We ran r2SCAN meta-GGA on VBiBa2O6 [Cmc21] and found that its calculated band gap is 3.28 eV.

We ran r2SCAN meta-GGA on Cu2BaLi3Si2 [R-3m] and found that its volume is 19.0 Å³ per atom.